PbTi2SnO6 (P4mm), +1.5% biaxial strain in the (110) plane; r2SCAN (remark: doubtful); electron band mass 1.08 m₀
TiO2 (P42/nmc), on the lattice of HfO2; PBEsol; electron band mass 0.68 m₀ [lab value: unstrained TiO2 (anatase, I41/amd): electron mass 1 m_e (approximate)]
In4Se3S, 2D sheet, biaxial in-plane strain ε = +4%; PBE; electron band mass 0.18 m₀
WSnO5 (Amm2, #38); r2SCAN (remark: doubtful: the gap is so narrow that the bands may be inverted); electron band mass 0.29 m₀
SnSi3C4 (P-43m); r2SCAN; electron band mass 0.49 m₀
W2S3Te (P3m1), -3.6% uniaxial strain along [1-100], other dimensions held; PBE+D3(BJ) (remark: doubtful); electron band mass 0.47 m₀
LuRbSeTe (Pmm2, #25), in the unit cell of CsLuSeTe; PBE; electron band mass 0.39 m₀
double perovskite BYNO, (111)-plane biaxial strain: +2%; LAK (remark: doubtful: the result may have an error that comes from the set-up or the analysis); electron band mass 0.77 m₀
Zn2GeSiN4 (Pc, #7), (001)-plane biaxial strain: +2.25%; PBE+D3; electron band mass 0.25 m₀
CuKO (I4/mmm, #139); RPBE; electron band mass 0.59 m₀
tetragonal CsPb2Cl5 (I4/mcm), on the lattice of CsPb2Br5; LDA; electron band mass 0.74 m₀
Ti3HfO8 (C222, #21); LDA; electron band mass 0.60 m₀